Simulation summary

hexagonal Al4B4N4As3P (P-6m2, no. 187) by HSE06 (remark: doubtful: it includes the strain energy of another functional's geometry) → mixing energy relative to AlBNAs and AlBNP in the P-6m2 structure -3.091 meV atom⁻¹